{"compound": "LaAgO2 (lanthanum silver oxide)", "space_group": "R-3m", "method": "DFT (r2SCAN)", "average volume per atom [Å³/atom]": 19.4}